Calculated properties

CoNi7B4 (Cmm2) by PET-OMat-S (machine-learned potential) -> frequency of the lowest Γ-point optical mode (negative values denote imaginary frequencies) 115.6 1/cm
V5MnNi4 (P4/mmm) by MACE-MPA-0 (machine-learned potential) -> frequency of the lowest Γ-point optical mode (negative values denote imaginary frequencies) 28.82 1/cm
KBaAs (F-43m) by GGA-PBEsol -> frequency of the lowest Γ-point optical mode (negative values denote imaginary frequencies) 104.8 1/cm, Δn (ne − no) 0.000
WPd12 (Im-3) by PET-OMat-S (machine-learned potential) -> frequency of the lowest Γ-point optical mode (negative values denote imaginary frequencies) 78.65 1/cm
ordered GaP0.4As0.4Sb0.2 (C2) by MACE-MPA-0 (machine-learned potential) -> frequency of the lowest Γ-point optical mode (negative values denote imaginary frequencies) 83.27 1/cm
BaYSe2Cl (P4/mmm) by DFT-LDA -> frequency of the lowest Γ-point optical mode (negative values denote imaginary frequencies) -59.85 1/cm
Co4PtCu (P-6) by EAM (force field) -> frequency of the lowest Γ-point optical mode (negative values denote imaginary frequencies) 115.2 1/cm
Co3Zn2B2 (Cmmm) by MACE-MPA-0 (machine-learned potential) -> frequency of the lowest Γ-point optical mode (negative values denote imaginary frequencies) 106.0 1/cm
InB3N4 (Cm) by r2SCAN+rVV10 -> frequency of the lowest Γ-point optical mode (negative values denote imaginary frequencies) 56.80 1/cm
CaZnSn4 (Immm) by PET-OMat-S (machine-learned potential) -> frequency of the lowest Γ-point optical mode (negative values denote imaginary frequencies) 26.31 1/cm
C10H10Cl4N2Pt (C2/m), at 1 GPa by HSE06+D3(BJ) -> frequency of the lowest Γ-point optical mode (negative values denote imaginary frequencies) 49.45 1/cm
Fr3RbAu4 (Pmmm) by HSE -> frequency of the lowest Γ-point optical mode (negative values denote imaginary frequencies) 18.71 1/cm